Computed values

Formula, System, Theory, Remark, Barrier height from the separately adsorbed reactants [eV]
reaction MoO2(acac)2* + O* → MoO2(acac)* + CH3C(O)2CHC(CH3)O* on Mo(110) precovered with 4.6 O per nm², "1.75 nm² cell, acac: acetylacetonate", r²SCAN+rVV10//rev-vdW-DF2, "the same calculation in rev-vdW-DF2 missed its lab check on clean surfaces' barriers; the barrier may be too high, as the path starts above the reactants' lowest state; the path may rise further; only an estimate, as no saddle converged", 3.03